Computed values

MACE-MPA-0 (machine-learned potential) gives the (10-10) surface of Ti6Bi2P (P-62m) (12.5 Å film) a surface formation energy of 1.11 J/m2.

r2SCAN gives the (11-20) surface of V2NAs (P63/mmc) (6.1 Å film) a surface formation energy of 1.60 J/m2.

MACE-MPA-0 (machine-learned potential) gives the (101) surface of Ta2NbO6 (P42/mnm) (8.6 Å film) a surface formation energy of 1.02 J/m2.

PBEsol gives the (001) orthorhombic MgScZn$_3$ surface (#63) (8.7 Å thick film) a surface formation energy of 1.40 J/m2.

optB86b-vdW gives the (010) surface of NbRu3Ni2Al4 (Amm2) (8.4 Å film) (remark: doubtful: it includes the strain energy of another functional's geometry) a surface formation energy of 2.30 J/m2.

PET-OMat-S (machine-learned potential) predicts that the (10$\bar{1}$0) hexagonal Co$_5$Ni surface (#189) (14.8 Å thick film) has a surface formation energy of 2.61 J/m2.

PBEsol gives the (010) monoclinic Ba$_2$HgAsSb surface (#11) (4.7 Å thick film) a surface formation energy of 0.57 J/m2.

LDA gives the (11-20) surface of ZnSe (R3m) (4.0 Å film) (remark: doubtful: it includes the strain energy of another functional's geometry) a surface formation energy of 0.49 J/m2. Experimentally, ZnSe (F-43m) has a surface energy of 0.6 J/m² ((110) face, fracture energy, fracture experiments).

N12 predicts that the (11$\bar{2}$0) hexagonal ScInAl surface (#187) (7.0 Å thick film) has a surface formation energy of 1.18 J/m2.

r2SCAN gives the (311) cubic CrRh$_3$ surface (#221) (4.5 Å thick film) (remark: doubtful: it includes the strain energy of another functional's geometry) a surface formation energy of 2.70 J/m2.

PET-MAD-S 1.6 (machine-learned potential) gives the (110) L21 TiPd$_2$Sn surface (4.5 Å thick film) a surface formation energy of 1.22 J/m2.

HSE06 predicts that the (001) orthorhombic Pd$_2$Al surface (#62) (7.8 Å thick film) (remark: doubtful: it includes the strain energy of another functional's geometry) has a surface formation energy of 1.73 J/m2.